DFT results

Within PBEsol + Boltzmann transport with electron-phonon scattering, Pd2Be in I4/mmm (remark: the same calculation in r2SCAN missed its lab check on Hall coefficients for a constant mean free path) is found to have an ordinary R_H (B ∥ a, B → 0, 295 K) of -0.809 ×10⁻¹⁰ m³/C, a 295 K low-field ordinary Hall coefficient (B along c, electrons negative, holes positive) of 0.233 ×10⁻¹⁰ m³/C, a direction-averaged initial slope dρ_H/dB of the ordinary Hall resistivity at 295 K (negative if electron-like) of -0.462 ×10⁻¹⁰ m³/C and a μ_Hall (295 K, e-ph scattering only, from direction-averaged quantities) of 13 cm² V⁻¹ s⁻¹.

Within PBEsol + Boltzmann transport with a constant mean free path, Pt5AgSi in P4/mmm (r2SCAN-relaxed structure) (remark: the same calculation in r2SCAN missed its lab check; the mean Hall coefficient's sign depends on the scattering that is assumed; may not be converged) is found to have an ordinary R_H (B ∥ a, B → 0, 295 K) of 0.698 ×10⁻¹⁰ m³/C, a 295 K low-field ordinary Hall coefficient (B along c, electrons negative, holes positive) of 0.487 ×10⁻¹⁰ m³/C and a direction-averaged initial slope dρ_H/dB of the ordinary Hall resistivity at 295 K (negative if electron-like) of 0.628 ×10⁻¹⁰ m³/C.

Al8Mo3 in C2/m (r²SCAN geometry, b < a < c setting) was studied in r2SCAN with spin–orbit coupling + Boltzmann transport with a constant mean free path (remark: the same calculation in r2SCAN missed its lab check; its Fermi surface is small, so slight doping could change this greatly; it has a gap, or nearly one, in some functional, so may be no metal; a component's sign depends on the scattering that is assumed), where its direction-averaged initial slope dρ_H/dB of the ordinary Hall resistivity at 295 K (negative if electron-like) equals -131 ×10⁻¹⁰ m³/C.

Within LAK + Boltzmann transport with a constant mean free path, RhSn4 in I41/acd (r2SCAN structure) (remark: the same calculation in r2SCAN missed its lab check; a component's sign depends on the scattering that is assumed) is found to have an ordinary R_H (B ∥ a, B → 0, 295 K) of 2.94 ×10⁻¹⁰ m³/C, a 295 K low-field ordinary Hall coefficient (B along c, electrons negative, holes positive) of -2.79 ×10⁻¹⁰ m³/C and a direction-averaged initial slope dρ_H/dB of the ordinary Hall resistivity at 295 K (negative if electron-like) of 1.03 ×10⁻¹⁰ m³/C.

SrNi2P2 in I4/mmm (r2SCAN-relaxed structure) was studied in r2SCAN with spin–orbit coupling + Boltzmann transport with a constant relaxation time (remark: the same calculation in r2SCAN missed its lab check on Hall coefficients for a constant mean free path; a component's sign depends on the scattering that is assumed; so anisotropic that a polycrystal's value can lie far from the mean), where its ordinary R_H (B ∥ a, B → 0, 295 K) equals 0.644 ×10⁻¹⁰ m³/C, its 295 K low-field ordinary Hall coefficient (B along c, electrons negative, holes positive) equals -0.465 ×10⁻¹⁰ m³/C and its direction-averaged initial slope dρ_H/dB of the ordinary Hall resistivity at 295 K (negative if electron-like) equals 0.274 ×10⁻¹⁰ m³/C.

La2RhIn8 in P4/mmm (r2SCAN-relaxed structure) was studied in r2SCAN + Boltzmann transport with a constant relaxation time (remark: this method missed its lab check on Hall coefficients for a constant mean free path; so anisotropic that a polycrystal's value can lie far from the mean), where its ordinary R_H (B ∥ a, B → 0, 295 K) equals -2.05 ×10⁻¹⁰ m³/C, its 295 K low-field ordinary Hall coefficient (B along c, electrons negative, holes positive) equals -4.65 ×10⁻¹⁰ m³/C and its direction-averaged initial slope dρ_H/dB of the ordinary Hall resistivity at 295 K (negative if electron-like) equals -2.92 ×10⁻¹⁰ m³/C.

CaAuGa in Pnma (r²SCAN geometry, b < a < c setting) was studied in LAK + Boltzmann transport with a constant mean free path (remark: the same calculation in r2SCAN missed its lab check; the mean Hall coefficient's sign depends on the scattering that is assumed), where its ordinary R_H (B ∥ a, B → 0, 295 K) equals 0.449 ×10⁻¹⁰ m³/C, its 295 K ordinary Hall coeff. (low field, B along b, − for electrons, + for holes) equals -3.79 ×10⁻¹⁰ m³/C, its 295 K low-field ordinary Hall coefficient (B along c, electrons negative, holes positive) equals -4.33 ×10⁻¹⁰ m³/C and its direction-averaged initial slope dρ_H/dB of the ordinary Hall resistivity at 295 K (negative if electron-like) equals -2.56 ×10⁻¹⁰ m³/C.

A15 Mo3Pt in Pm-3n (r2SCAN structure) was studied in r2SCAN + Boltzmann transport with a constant relaxation time (remark: this method missed its lab check on Hall coefficients for a constant mean free path; the lattice has imaginary phonons at 295 K in one or more functionals), where its weak-field ordinary Hall coefficient at 295 K equals -1.58 ×10⁻¹⁰ m³/C.

Ti3AuH3 in Pm-3n (r2SCAN structure) was studied in r2SCAN + Boltzmann transport with a constant relaxation time (remark: this method missed its lab check on Hall coefficients for a constant mean free path), where its weak-field ordinary Hall coefficient at 295 K equals 7.43 ×10⁻¹⁰ m³/C.

eta-MgZn2 (r2SCAN-relaxed structure) was studied in LAK + Boltzmann transport with a constant relaxation time (remark: the same calculation in r2SCAN missed its lab check on Hall coefficients for a constant mean free path; a component's sign depends on the scattering that is assumed), where its ordinary R_H (B ∥ a, B → 0, 295 K) equals 10.2 ×10⁻¹⁰ m³/C, its 295 K low-field ordinary Hall coefficient (B along c, electrons negative, holes positive) equals 4.22 ×10⁻¹⁰ m³/C and its direction-averaged initial slope dρ_H/dB of the ordinary Hall resistivity at 295 K (negative if electron-like) equals 8.18 ×10⁻¹⁰ m³/C.

La5Ru2 in C2/c (relaxed using the r2SCAN functional, b the shortest axis and a the longest) was studied in HSE06 + Boltzmann transport with a constant mean free path (remark: the same calculation in r2SCAN missed its lab check), where its direction-averaged initial slope dρ_H/dB of the ordinary Hall resistivity at 295 K (negative if electron-like) equals -1.95 ×10⁻¹⁰ m³/C.

Within PBEsol + Boltzmann transport with a constant relaxation time, TiRhSi in Pnma (r2SCAN structure, axes b < a < c) (remark: the same calculation in r2SCAN missed its lab check on Hall coefficients for a constant mean free path; a component's sign depends on the scattering that is assumed) is found to have an ordinary R_H (B ∥ a, B → 0, 295 K) of 1.06 ×10⁻¹⁰ m³/C, a 295 K ordinary Hall coeff. (low field, B along b, − for electrons, + for holes) of 3.21 ×10⁻¹⁰ m³/C, a 295 K low-field ordinary Hall coefficient (B along c, electrons negative, holes positive) of 0.888 ×10⁻¹⁰ m³/C and a direction-averaged initial slope dρ_H/dB of the ordinary Hall resistivity at 295 K (negative if electron-like) of 1.72 ×10⁻¹⁰ m³/C.